DFT results

formula & space group & functional & average net Bader charge per Eu atom [e] & average net Bader charge per Ni atom [e] & average net Bader charge per P atom [e] \\
\hline
EuNi$_2$P$_4$ & Fddd & r2SCAN & 1.47 & 0.04 & -0.39 \\